Computed values

We ran PBEsol on HSE06 geometries on As incorporated on the Si sublattice adjacent to vanadium incorporated on the Si sublattice in 4H-CSi (4H polytype, charge +1, spin 1/2, on the hexagonal site of Si and the quasi-cubic site of Si, about Cs symmetry, nucleus: Si with 4 C at 1.86 to 1.89 Å, 3.11 Å from the atom with the most spin, mean of 2 alike) (remark: the isotropic part lacks core polarization) and found that its Fermi-contact hyperfine coupling a for silicon-29 is -32.8 MHz and its ²⁹Si anisotropic hyperfine parameter b (with A∥ = a + 2b) is -1.93 MHz.